Calculations on wurtzite-stannite HgCu2GeS4 with HSE06 yield a formation energy of -0.40 eV per atom.

Calculations on Mg2Pt4AlGa3 (C2) with PBEsol yield a formation energy of -0.72 eV per atom.

Calculations on Al2MgB6 (P6/mmm) with RPA@r2SCAN yield a formation energy of -0.14 eV per atom.

With PBEsol, we obtain for Ni5Mn (Cmmm) a formation energy of -0.05 eV per atom.

Calculations on Ga5AlIn2P6As2 (Pm) with PET-MAD-S 1.6 (machine-learned potential) yield a formation energy of -0.46 eV per atom.

With PBEsol, we obtain for Ga4CdP4Se (Cm) (remark: doubtful: it relaxed to a cell whose proportions differ from the given one's by over 8%) a formation energy of -0.40 eV per atom.

Calculations on HfAg2Rb2Te4 (C2/m) with PET-OMat-S (machine-learned potential) yield a formation energy of -0.71 eV per atom.

With LAK, we obtain for double perovskite barium ferromolybdate (Fm-3m) (remark: doubtful: it includes the strain energy of another functional's geometry) a formation energy of -2.66 eV per atom.